Computed values

reaction cyclo[CH(Si)CHCHCHCH]* → (Cp)* + Si* on Si/Ti-terminated Ti5Si3(0001) | harmonic transition-state theory on rev-vdW-DF2 (remark: this method missed its lab check on barriers; the program warned about an electronic state) | log10 of the forward rate coefficient in s⁻¹ at 200 °C: 12.6 | log10 of the forward rate coefficient in s⁻¹ at 300 °C: 12.7 | log10 of the forward rate coefficient in s⁻¹ at 400 °C: 12.8 | log10(k_rev/s⁻¹) at 300 °C, per site at unit coverages: 2.7